DFT results

## rhombohedral BiScSb2Te6 (space group R3m)
LDA results
energy of formation: -0.42 eV per atom

## Co2Ni3Si10 (space group R-3m)
GGA-PBEsol results
energy of formation: -0.53 eV per atom